Calculated properties

rev-vdW-DF2 gives SiHCl3* on Si-terminated C54-TiSi2(111) (remark: an adsorbed state has a lower form, perhaps behind a barrier; a pose with a barely broken bond is lower; some starts fell apart, so it may be short-lived) a Cl-Si bond length of the adsorbed species of 2.05 Å and a Si-H bond length of the adsorbed species of 1.48 Å.